Computed values

compound, space group, system, theory, remark, result
amorphous fluorinated silicon oxide (SiOF) with 7 at.% fluorine (simulation cell Si36F8O68), -, "one triplet O2 molecule, bottleneck of one cell, d(center–nearest atom) = 2.51 Å in the unperturbed host, guest–host d_min = 2.64 Å for O···F", r2SCAN+rVV10, the glass is a bond-switching model; the search can miss sites where the gas takes an electron or reacts, "diffusion jump length λ 3.3 Å; maximum net host-atom displacement Δr_max for the jump 0.4 Å; barrier height of that single hop above the higher of its two minima, at coarser numerical settings 0.04 eV; activation energy for that single hop out of the deeper well (coarser computational settings) 0.15 eV"
the reaction CH3C(C)CHC(CH2)CH3* + O* → CH3C(C)CHC(CH)CH3* + OH* on Ru(0001), -, -, harmonic transition-state theory on optB88-vdW//rev-vdW-DF2, the same calculation in rev-vdW-DF2 missed its lab check on barriers, "log10 of the forward rate constant in s⁻¹ at 200 °C, per site at unit coverages -2.2; log10 of the forward rate constant in s⁻¹ at 300 °C, per site at unit coverages 0.5; log10 of the forward rate constant in s⁻¹ at 400 °C, per site at unit coverages 2.4; log10 of the reverse rate constant in s⁻¹ at 300 °C, per site at unit coverages 2.2"
"fully NH-covered TiN(111), with NH on the N sites that continue the bulk lattice", -, "C atom (in C3H9Si; bonded to 3 H and Si; one of 3 alike) of the adsorbed product of the step N-H* + SiMe3(NMe2) → N-SiMe3* + HNMe2, θ = 1.08 nm⁻²", r2SCAN ΔSCF on r2SCAN+rVV10 geometries, not checked against measurements; an idealized termination; the product may have lower forms; the hole is probably overscreened in this small cell, "C 1s binding energy plus the adsorbate-free surface's work function, minus the 1s binding energy of C bonded to 3 H and one Si in gas-phase Me3SiNMe2 -2.21 eV; final-state component of the C 1s CLS vs C bonded to 3 H and Si in Me3SiNMe2(g), with the adsorbate-free surface work function Φ added -1.63 eV"
InP, -, "Sn-on-In substitution (SnIn), defect charge +1, conc. 1E20 cm-3, temp. 300 K, relaxation-time approx., w/o free-carrier scattering", HSE06 (partly with r2SCAN force constants) + T-matrix and Boltzmann transport, the same calculation in r2SCAN missed its lab check on dopants that give free carriers; the defect's scattering is probably a little low, phonon frequency at 50% cumulative lattice thermal conductivity 1.5 THz; cutoff phonon mean free path for 50% accumulation of κ_lat 730 nm
an O vacancy in amorphous In-Ga-Zn oxide (In:Ga:Zn = 1:3:2), -, 168-atom sample no. 8, DD-PBE0 + transition-state theory with r2SCAN prefactors, a learned potential made the glass; not checked against measurements, "defect diffusivity at 100 °C in charge state +2, as log10(D in cm²/s) -22.5; defect diffusivity at 200 °C in charge state +2, as log10(D in cm²/s) -17.9; defect diffusivity at 300 °C in charge state +2, as log10(D in cm²/s) -14.9; defect diffusivity at 400 °C in charge state +2, as log10(D in cm²/s) -12.9"
reaction of Al(C2H5)3 with HI to form Al(C2H5)2I and C2H6 in the gas phase, -, -, PW6B95-D3(BJ)//ωB97X-D3(BJ), -, heat of reaction ΔH at 298 K -178.6 kJ mol⁻¹
gaseous Ru(PMe3), -, name: (trimethylphosphine)ruthenium, ωB97X-D3(BJ), -, distance between Ru and P 2.162 Å
NiSi, Pnma, "interstitial F, another low site, F takes a site of Si and pushes that atom out, F next to 1 Si and 2 Ni, host Si displaced off the lattice sites, 0.64 Å from the nearest ideal Si site", DFT (r2SCAN), -, smallest ħω of the three localized F modes in a rigid host lattice 22 meV; second-lowest of the three local vibrational mode energies of F (host atoms fixed) 35 meV; vibrational quantum hν of F in a rigid host (stiffest of three modes) 65 meV
bare Mo(110), -, "band of the antisymmetric C-H stretch of CH3 bonded to C (2 modes per cell) at the reacting site after the step EtSH → SEt* + H* (EtSH dissociates at a bond to H), 1.1 nm² cell", DFT-PBEsol, such values missed their lab check in r2SCAN+rVV10; the product may have lower forms, harmonic vibrational frequency (intensity-weighted average) 3029 cm^-1
"La–Sc co-doped polar o-phase Hf0.5Zr0.5O2 (Pca2_1) with La on 3.12% and Sc on 3.12% of cation sites, compensated by vacancies on 1.56% of O sites", -, "0 GPa, Hf15Zr15LaScO63 quasirandom supercell, single configuration", r2SCAN+rVV10, -, ⟨Z*⟩ of La 4.25 e; ⟨Z*⟩ of Hf 5.23 e; ⟨Z*⟩ of Zr 5.31 e; ⟨Z*⟩ of Sc 4.04 e; ⟨Z*⟩ of O -2.64 e
substitutional N at the O site in a-InGaZnO with In:Ga:Zn = 2:1:2, -, -, DFT (r2SCAN), "a learned potential made the glass; not checked against measurements, and a related check on crystals missed; a single hole may be bound too weakly", SD of the (+1/0) CTL over sites 0.38 eV; SD of the (0/-1) CTL over sites 0.33 eV; site-to-site standard deviation of the charge transition level ε(+1/0) relative to the VBM 0.41 eV; site-to-site standard deviation of the charge transition level ε(0/-1) relative to the VBM 0.34 eV
amorphous InGaZnO4, -, "O atom (neighbours Zn at 1.98 Å (which has 5 O), Zn at 2.09 Å (4 O), In at 2.14 Å (4 O), In at 2.36 Å (3 O); 3.03 Å from the defect) at an O vacancy holding one H (charge -1; as H on metal; the missing O was bonded to 2 In, 1 Ga and 1 Zn; nearest metals Zn at 1.6 Å, Ga at 2.2 Å, In at 2.4 Å, Ga at 3.1 Å and In at 3.3 Å)", LAK ΔSCF on r2SCAN geometries, "not checked against measurements; a learned potential made the glass; metals trap two of the electrons, and in HSE06 such forms are almost never as stable as charge +1; without the cell's charged background, about 0.2 eV higher per unit of positive charge", "EB(O 1s) − ⟨EB(O 1s, defect-free film)⟩ -0.27 eV"
AlMe3 adsorbed on β-Si3N4(0001) with 6.0 F and 6.0 NH per nm², -, associative (non-dissociative) adsorption at 0.67 nm⁻², rev-vdW-DF2//r2SCAN+rVV10, "not checked against measurements; counts from the monomer, though the vapour can be largely dimers; at best metastable, as a reacted form is lower in r2SCAN+rVV10", adsorption energy E_ads (negative = exothermic) -0.59 eV
gas-phase dissociation AlH3(OMe2) → AlH2(OMe2) + H, -, -, B2GP-PLYP-D3(BJ)//ωB97X-D3(BJ), not checked against measurements, 0 K bond dissociation energy 3.66 eV
clean W(110) surface, -, "C atom (in C5H5; bonded to H and 2 C, and to W of the surface; C-C 1.47 to 1.48 Å, C-surface W 2.37 Å; one of 2 alike) of the adsorbed product of the step RuCp2 → Ru(C5H5)* + C5H5*, θ = 0.88 nm⁻²", r2SCAN+rVV10, the product may have lower forms, C–H bond length 1.08 Å; height relative to the topmost heavy atom of the surface before adsorption 2.1 Å
interstitial H near the interface of nitrided SiO2 on 4H-SiC(11-20), -, "3.8 Å into the amorphous SiO2 from interface 2, bonded to 1 N at charge +1, bonded to 1 Si at charge -1, Fermi level at the VBM of 4H-SiC, against H2 molecules", HISS, one site in one model; its depth differs with its charge; not checked against measurements, formation energy for a defect charge of +1 -1.94 eV
polar orthorhombic (Pca21) Hf0.5Zr0.5O2 with Ge on 3.12% of the cation sites and uncompensated vacancies on 1.56% of the O sites, -, "stress-free, one quasi-random Zr16Hf15GeO63 cell, single domain, axis 1 the long one and 3 along the polarization as counted from fluorite", DFT (r2SCAN), not checked against measurements, elastic stiffness constant C11 350 GPa; elastic stiffness constant C22 373 GPa; elastic stiffness constant C33 365 GPa; elastic stiffness constant C23 117 GPa; elastic stiffness constant C13 96 GPa; elastic stiffness constant C12 129 GPa
a-Al2O3 on a-InGaZn4O7, -, "Si on Zn's site with added H (charge +3; 2.3 Å into the amorphous InGaZn4O7 from the interface; nearest its centre are O at 1.6 Å, Zn at 1.9 Å and Zn at 2.1 Å) in a stack", PBEsol on HSE06 geometries, atoms' shifts narrowly missed their lab check; one small model of the interface; includes a wider rearrangement of the stack, initial-state shift in the 1s binding energy of one oxygen atom caused by the defect centered 2.6 Å away 0.77 eV; initial-state shift in the 1s binding energy of one oxygen atom caused by the defect centered 2.8 Å away 0.19 eV; initial-state shift in the 1s binding energy of one oxygen atom caused by the defect centered 2.9 Å away 0.84 eV; initial-state shift in the 2p binding energy of one zinc atom caused by the defect centered 3.3 Å away 0.68 eV; initial-state shift in the 2p binding energy of one zinc atom caused by the defect centered 3.5 Å away 1.21 eV; initial-state shift in the 1s binding energy of one oxygen atom caused by the defect centered 3.6 Å away 1.29 eV
HN(CH3)2 adsorbed on the (10-12) facet of TaSi2 with Si as the terminating layer, -, -, detailed balance with unit sticking on rev-vdW-DF2, this method missed its lab check on binding energies, "desorption rate constant at 200 °C, log10(k/s⁻¹) 5.1; desorption rate constant at 300 °C, log10(k/s⁻¹) 7.1; desorption rate constant at 400 °C, log10(k/s⁻¹) 8.4"
wurtzite-phase Al0.67Sc0.33N(0001) layer between two platinum (111) contacts held at the same potential, -, "8 cation planes thick, ordered alloy with zigzag chains of the rarer cation, fcc Pt strained to fit the film, abrupt single-domain model, with 1/3 N added for each outermost cation at its top interface, at the top electrode", RPBE on r2SCAN+rVV10 geometries, the same calculation in r2SCAN+rVV10 missed its lab check; includes any change in the interface's bonding, n-type Schottky barrier for P away from the electrode relative to P toward it 0.08 eV
amorphous In-Ga-Zn oxide (In:Ga:Zn = 10:1:1), -, "13 non-hydroxyl O atoms (those within 4 Å of the defect) at interstitial H (charge -1; as a hydroxyl; nearest metals Zn at 2.3 Å, Ga at 2.4 Å, In at 2.6 Å, In at 2.6 Å and In at 2.9 Å)", DFT (r2SCAN), "not checked against measurements; a learned potential made the glass; it may ionize in a larger cell; metals trap two of the electrons, and in HSE06 such forms are almost never as stable as charge +1; includes a lasting rearrangement of the glass; without the cell's charged background, about 0.2 eV higher per unit of positive charge", initial-state ⟨EB(defect) − EB(no defect)⟩ for the O 1s level of the same atoms 0.15 eV
wurtzite GaN, P63mc, "vacancy of Ga next to interstitial F, charge -1, spin 1/2, about C1 symmetry, nucleus: N with 3 Ga at 1.91 to 1.93 Å, with the most spin", hybrid DFT (HSE06), -, ¹⁴N isotropic hyperfine coupling constant 37.0 MHz; ¹⁴N dipolar HFCC A_dip (A∥ = A_iso + 2A_dip) 39.4 MHz; ¹⁴N NQCC 4.09 MHz; EFG asymmetry parameter η 0.05; atomic spin population (Voronoi partitioning) 0.850 electrons; s-orbital spin population in the atom's PAW sphere 0.024 electrons
clean Ir(111) surface, -, "C atom (bonded to H, 2 C and Ru; one of 7 alike) of intact adsorbed Ru(EtCp)2, θ = 0.98 nm⁻²", r2SCAN on r2SCAN+rVV10 geometries, "partly dissociated, with a bond stretched by over 18%; at best metastable, as a reacted form is lower", "C Bader charge (ground state) -0.06 e; Bader charge on C in the core-hole state, including the charge of the hole -1.21 e; number of electrons gained by the adsorbate on core-hole formation from Bader analysis, which overestimates the charge transfer 0.59; spread of initial-state C 1s binding-energy shifts over like sites (maximum minus minimum) 0.32 eV"
pair of neutral Co and Tl atoms in vacuum, -, "lowest-energy state found, with respect to the isolated atoms", scalar-relativistic r2SCAN, "not checked against measurements; r2SCAN's free Co atom has a configuration that isn't the lowest in CCSD(T); lacks spin-orbit coupling, which matters here", energy relative to the separated atoms at R = 1.6 Å 12.52 eV; energy relative to the separated atoms at R = 1.8 Å 4.046 eV; energy relative to the separated atoms at R = 2 Å 0.378 eV; energy relative to the separated atoms at R = 2.2 Å -1.252 eV; energy relative to the separated atoms at R = 2.4 Å -1.873 eV
wet-etch step in which aqueous HF2⁻ breaks the Si-O bond of the SiO2 cluster model Si(OH)F2-OSiH3, -, "3 extra explicit H2O, [etchant] = 1 M, associative pathway", ωB97M-V/SMD//B3LYP-D4, this method missed its lab check, Gibbs free energy change at 25 °C on going from the separated reactants to transition state 4 (breaking of the Si-O bond) 0.0 kJ mol⁻¹; free energy of the product complex with respect to the isolated reactants at 25 °C -19.0 kJ mol⁻¹
amorphous Al2O3 surface with an OH density of 7.2 nm⁻², -, "MoO2Cl2 adsorbed on a full inhibitor layer of CF3COOH (bound by CF3COOH + OH* → C2O2F3* + H2O; 3.6 per nm²), less one molecule per cell,, 1.11 nm² supercell, gas pressure 10 Pa", transition-state theory on ωB97M-V//r2SCAN+rVV10, not checked against measurements; one patch of a glass that a learned potential made; the slab has a lower form; with estimated vibrations, "log10(θ) at adsorption-desorption equilibrium for the intact molecule, 400 °C, reactions ignored -6.0"
"indium gallium oxide (amorphous, 1 In per 1 Ga)", -, "O atom (bonded to 2 In and 1 Ga at 1.82 to 2.22 Å), undefected host, quenched structure no. 2", HSE06 on r2SCAN geometries, such values missed their lab check; a learned potential made the glass, ¹⁷O quadrupole coupling constant (C_Q) 5.12 MHz
H out-diffusion at Si-terminated CoSi2(111), -, "2.0 H/nm², subsurface (≤ 2.58 Å deep) → surface, most stable site of each, w/o tunneling", BEEF-vdW + harmonic transition-state theory on rescaled rev-vdW-DF2 geometries and vibrations, not checked against measurements; the thin clean slab is slightly more stable with its upper planes slid, lg(k/s⁻¹) at 200 °C 12.0; lg(k/s⁻¹) at 300 °C 12.2; lg(k/s⁻¹) at 400 °C 12.4
gas-phase reaction TaEt4 → TaEt3 + Et, -, -, a collision-limit estimate on ωB97M-V//PBE0-D3(BJ), not checked against measurements; a ground state's spin is unsure, log10 of the upper-bound first-order rate constant (s⁻¹) in the high-pressure limit at 200 °C -11.9; log10 of the upper-bound first-order rate constant (s⁻¹) in the high-pressure limit at 300 °C -6.4; log10 of the upper-bound first-order rate constant (s⁻¹) in the high-pressure limit at 400 °C -2.6
heavily doped InGaZnO4 (R3m) in which 3.1×10²¹ tantalum atoms per cm³ replace 25% of the gallium atoms, -, "gallium and zinc occupying different crystal layers, neutral dopant superlattice, r2SCAN cell parameters of the undoped host, SOC excluded", DFT (r2SCAN), "the same calculation in HSE06 missed its lab check; dopant states pin the Fermi level, so the carrier count is an estimate", computed doping-induced band gap change between the host-like band edges 0.175 eV
α-cristobalite SiO2(101) with 4.9 single silanols per nm², -, "etch step (*NH)(*O)2SiF + HF(g) + H2O(g) → (*NH)(*O)SiF2 + *OH + H2O(g) (HF breaking the Si-O back bond, with H2O as the proton's relay; NH in place of one of the site's O neighbours), 1.63 nm² cell", HSE06-D3(BJ)//r2SCAN+rVV10 with a ωB97M-V cluster correction, not checked against measurements, ΔE_ads of the co-adsorbed reactant pair (negative if favorable) -1.13 eV; reaction energy from separated reactants to separated products 0.23 eV; ΔE (separated reactants → adsorbed products) -0.47 eV
gas-phase dissociative electron attachment e⁻ + WOCl4(OMe2) → WOCl3(OMe2) + Cl⁻, -, -, r2SCAN-D4//ωB97X-D3(BJ), not checked against measurements, thermodynamic threshold energy at 0 K -0.72 eV